α-quartz O2Si, silver at an interstitial site (Ag_i), net spin 0 μB at charge +1 and 1 μB at charge 0 by DD-r²SCAN (remark: one charge is never the lowest (negative U); one vibration describes it poorly; such values missed their lab check) → Huang–Rhys factor on the q = +1 potential energy surface, starting from the q = 0 structure 160, ħω_eff, charge state q = +1, along the +1/0 configuration coordinate 14 meV, Huang–Rhys factor on the q = 0 potential energy surface, starting from the q = +1 structure 82, ħω_eff, charge state q = 0, along the +1/0 configuration coordinate 13 meV, photoluminescence linewidth at 0 K for recombination of a conduction-band electron with the defect in charge state +1 0.49 eV, emission FWHM at 0 K for hole capture in charge state 0 0.59 eV
monoclinic HfO2, cobalt at an interstitial site (Co_i), net spin 0 μB at charge -1 and 1 μB at charge -2 by DFT-r2SCAN (remark: a lower electronic state was found; one charge is never the lowest (negative U); one vibration describes it poorly; one charge would lose its carrier to a band; such values missed their lab check) → Huang–Rhys factor on the q = -1 potential energy surface, starting from the q = -2 structure 79, ħω_eff, charge state q = -1, along the -1/-2 configuration coordinate 40 meV, ħω_eff, charge state q = -2, along the -1/-2 configuration coordinate 26 meV